DFT results

Q: What does r2SCAN+rVV10 give for a shorted capacitor of wurtzite Ga0.67Sc0.33N (0001) between Hf(0001) electrodes (8 cation planes thick, ordered alloy with zigzag chains of the rarer cation, hcp Hf strained to fit the film, single domain, planes counted from the interface that the polarization points away from) (remark: not checked against measurements; an interface reacted)?
A: The mean cation Bader charge in cation plane 1 is 0.27 e, the mean cation Bader charge in cation plane 2 is 1.65 e, the mean cation Bader charge in cation plane 3 is 1.69 e, the mean cation Bader charge in cation plane 4 is 1.70 e, the mean cation Bader charge in cation plane 5 is 1.70 e and the mean cation Bader charge in cation plane 6 is 1.70 e.

Task: estimate the ωB97X-D3(BJ) result for the product complex of the gas-phase ligand exchange AlH(CH3)2 + Al(N(CH3)2)3 → AlH(N(CH3)2)(CH3) + Al(N(CH3)2)2(CH3) (multiplicity: singlet).
Answer: Al-C distance (bond that the reaction breaks) 4.29 Å, Al-C Mayer bond order (bond that the reaction breaks) 0.00, Al-N distance (bond that the reaction breaks) 1.97 Å, Al-N Mayer bond order (bond that the reaction breaks) 0.64, Al-N distance (bond that the reaction forms) 1.95 Å and Al-N Mayer bond order (bond that the reaction forms) 0.63

Task: estimate the PBEsol on HSE06 geometries result for the (Ga_Si + Te_Si) complex in diamond cubic silicon [Fd-3m] (charge 0, spin 1/2, about C3v symmetry, nucleus: Te with 3 Si at 2.61 to 2.62 Å and 1 Ga at 2.72 Å, part of the defect, 2.61 Å from the atom with the most spin) (remark: the cell is far too small for this state; sensitive to the k-mesh).
Answer: net spin on the atom (in its Voronoi cell) 0.025 electrons

Task: estimate the RPBE on rescaled rev-vdW-DF2 geometries result for a single Pd-for-Al substitution 4.4 Å under the mixed Al–Ir termination of IrAl(110) (remark: the same calculation in rev-vdW-DF2 missed its lab check on pure metals).
Answer: substitution energy (Pd taken from solid Pd, Al returned to solid Al) 3.04 eV